First-principles data

TiAl2, slab cut parallel to the (001) plane, about 12 Å thick, with Ga for the outermost Al
functional: DFT-PBE
density of states within about 0.2 eV of the Fermi level: 0.483 states/eV per atom

MnRh (Pm-3m), (110)-oriented surface, 16.7 Å film
functional: DFT (LDA)
density of states within about 0.2 eV of the Fermi level: 0.999 states/eV per atom
spin polarisation near the Fermi level: 40.52 %
largest spin moment on one atom: 3.462 μB

Ta3MoCo2 (Fmm2)
functional: vdW-DF-cx
density of states within about 0.2 eV of the Fermi level: 0.878 states/eV per atom

LiZrTa (P63/mmc), (10-10) surface, 8.2 Å film
functional: optB88-vdW
density of states within about 0.2 eV of the Fermi level: 0.889 states/eV per atom

NbMo (Cmmm), (010)-oriented surface, 11.5 Å film
functional: WC
remark: doubtful
density of states within about 0.2 eV of the Fermi level: 0.859 states/eV per atom

MoRu (P-6m2), (11-20) surface, 4.1 Å film
functional: r2SCAN+SOC
density of states within about 0.2 eV of the Fermi level: 1.132 states/eV per atom

Pd3Ag (I4/mmm), (100)-oriented surface, 3.9 Å film
functional: DFT-PBEsol
density of states within about 0.2 eV of the Fermi level: 1.448 states/eV per atom

IrAl, slab cut parallel to the (110) plane, about 11 Å thick
functional: rev-vdW-DF2
density of states within about 0.2 eV of the Fermi level: 0.327 states/eV per atom

PtSeTe (P3m1)
functional: DFT-PBE
density of states within about 0.2 eV of the Fermi level: 0.323 states/eV per atom
mean Fermi velocity: 5.157 10⁵ m/s

Ag3In (P-3m1)
functional: DFT-r2SCAN
density of states within about 0.2 eV of the Fermi level: 0.287 states/eV per atom
mean Fermi velocity: 11.41 10⁵ m/s

β1-Cu3Al (Fm-3m)
functional: DFT-r2SCAN
density of states within about 0.2 eV of the Fermi level: 0.265 states/eV per atom
mean Fermi velocity: 12.04 10⁵ m/s

TaNbC2 (P-6m2), (11-20)-oriented surface, 9.2 Å film
functional: DFT (LDA)
density of states within about 0.2 eV of the Fermi level: 0.360 states/eV per atom

Pb (Fm-3m), (001) surface, 14.8 Å film
functional: WC
remark: doubtful: the k-mesh, or the interpolation on it, may be too coarse
density of states within about 0.2 eV of the Fermi level: 0.470 states/eV per atom

MoNi, slab cut parallel to the (110) plane, about 11 Å thick ({100} on the underlying cubic axes)
functional: DFT-r2SCAN
density of states within about 0.2 eV of the Fermi level: 0.933 states/eV per atom

gamma''-iron mononitride, (110)-oriented surface, 7.5 Å film
functional: WC
density of states within about 0.2 eV of the Fermi level: 0.559 states/eV per atom

LaRu2P2 (I4/mmm), (101)-oriented surface, 11.3 Å film
functional: r2SCAN+rVV10
density of states within about 0.2 eV of the Fermi level: 0.677 states/eV per atom

Ni3Cu3Al2 (R-3m), (11-20)-oriented surface, 10.2 Å film
functional: r2SCAN+rVV10
density of states within about 0.2 eV of the Fermi level: 0.533 states/eV per atom

Hf5C2N3 (R-3m), (100) surface, 11.2 Å film
functional: DFT-r2SCAN
density of states within about 0.2 eV of the Fermi level: 0.293 states/eV per atom

RuRh (P-6m2), (11-20) surface, 5.4 Å film
functional: DFT-PBEsol
density of states within about 0.2 eV of the Fermi level: 1.823 states/eV per atom

TiAu2 (I4/mmm), (001)-oriented surface, 8.5 Å film
functional: DFT-r2SCAN
density of states within about 0.2 eV of the Fermi level: 1.014 states/eV per atom
spin polarisation near the Fermi level: 19.07 %
largest spin moment on one atom: 0.537 μB

CrMo3C2N2 (P-6m2), (11-20)-oriented surface, 4.2 Å film
functional: DFT (LDA)
remark: doubtful
density of states within about 0.2 eV of the Fermi level: 0.685 states/eV per atom

NbCo2Al (P4/mmm)
functional: DFT-PBEsol
density of states within about 0.2 eV of the Fermi level: 0.740 states/eV per atom
mean Fermi velocity: 3.804 10⁵ m/s

ScNbGa2 (P4/mmm), (110)-oriented surface, 10.2 Å film
functional: PW91
density of states within about 0.2 eV of the Fermi level: 0.721 states/eV per atom

VMoN2 (P63/mmc), (10-10) surface, 9.7 Å film
functional: DFT-r2SCAN
density of states within about 0.2 eV of the Fermi level: 0.553 states/eV per atom

MnPdTe2 (P-3m1), (10-10) surface, 10.7 Å film
functional: DFT (LDA)
density of states within about 0.2 eV of the Fermi level: 0.557 states/eV per atom
spin polarisation near the Fermi level: 12.39 %
largest spin moment on one atom: 3.714 μB

elemental silver (Ag), slab cut parallel to the (0001) plane, about 10 Å thick
functional: DFT-PBEsol
density of states within about 0.2 eV of the Fermi level: 0.300 states/eV per atom

monoclinic cobalt monogermanide, (100)-oriented surface, 17.1 Å film
functional: DFT-PBEsol
density of states within about 0.2 eV of the Fermi level: 0.677 states/eV per atom

yttrium monochloride (YCl) (R-3m), isolated sheet, 1 layer
functional: DFT (LDA)
density of states within about 0.2 eV of the Fermi level: 1.744 states/eV per atom

alpha-nickel monosulfide
functional: DFT-PBE
density of states within about 0.2 eV of the Fermi level: 0.659 states/eV per atom

NiCu4 (C2/m), (001) surface, 16.3 Å film
functional: DFT-PBE
density of states within about 0.2 eV of the Fermi level: 0.484 states/eV per atom

L11 PtCu, (10-10)-oriented surface, 4.7 Å film
functional: DFT-PBEsol
density of states within about 0.2 eV of the Fermi level: 0.896 states/eV per atom

FeNiB2 (Pmn2_1)
functional: DFT-PBEsol
remark: doubtful
density of states within about 0.2 eV of the Fermi level: 0.323 states/eV per atom